First-principles data

When ZrSnSe4 (Imma) is calculated with PBEsol, the density of states within about 0.4 eV of the Fermi level is 0.294 states/eV per atom.
When AuCuSn2 (R3) (+2% biaxial strain in the (0001) plane) is calculated with LDA, the density of states within about 0.4 eV of the Fermi level is 0.380 states/eV per atom.